Calculated properties

When a Ga atom (bonded to 4 O; 3.92 Å from the defect) at an O vacancy holding one H (charge -1; as H on metal; the missing O was bonded to 1 Ga and 3 Zn; nearest metals Zn at 2.0 Å, Ga at 2.2 Å, Zn at 2.5 Å, Zn at 2.5 Å and Zn at 2.7 Å) in InGaZnO₄ in a low-density amorphous state at 5.53 g/cm³ is calculated with LAK on r²SCAN geometries (remark: such values missed their lab check; a learned potential made the glass; it may ionize in a larger cell; metals trap two of the electrons, and in HSE06 such forms are almost never as stable as charge +1), the ⁷¹Ga quadrupole coupling C_Q (eQV_zz/h) is -14.3 MHz.